[WC] Sn2CdSrO6 (R3, No. 146) (remark: doubtful: it includes the strain energy of another functional's geometry): energy of mixing from CdSnO3 and SrSnO3 in the R-3 structure = -2.987 meV/atom